We ran hybrid DFT (HSE06) on orthorhombic ordered Ge1.5Si1.5C in Pmm2 and found that its theoretical energy band gap is 0.38 eV.

When cubic Ba2 O6 Ta1 Tl1 in Fm-3m is calculated with BEEF-vdW, the enthalpy of formation is -2.49 eV atom⁻¹.

We ran DFT (PBEsol) on MoCuAl in I4mm (remark: without LO-TO splitting) and found that its highest-frequency Γ mode without LO–TO splitting is 319 cm⁻¹.

When MnRuAuAl in F-43m is calculated with DFT (PBEsol), the density of electronic states g(E) within roughly 0.2 eV on either side of the Fermi level is 0.546 states/eV per atom, the average electron speed at the Fermi level is 4.156 10⁵ m/s, the spin polarization near EF is -24.86 % and the largest local spin magnetic moment μ_spin is 3.595 μ_B.

When monoclinic ordered Sr0.5Ca0.5I2 in P2/m (-2% biaxial strain parallel to (100)) is calculated with HISS+SOC, the theoretical min. direct gap is 4.783 eV.

When monoclinic S4 Sn1 Sr2 in P21/m is calculated with rev-vdW-DF2, the harmonic mean of the directional hole effective masses is 0.649 m₀.

When HgCuSe2 in P3m1 is calculated with DFT (PBEsol), the density of electronic states g(E) within roughly 0.2 eV on either side of the Fermi level is 0.568 states/eV per atom, the GH is 13.26 GPa, the polycrystalline Young's modulus (Hill) is 37.10 GPa, the C11 is 73.27 GPa, the C12 is 51.02 GPa and the C13 is 49.78 GPa.

We ran DSH on LaYSe3 in Fdd2 and found that its theoretical energy band gap is 2.93 eV.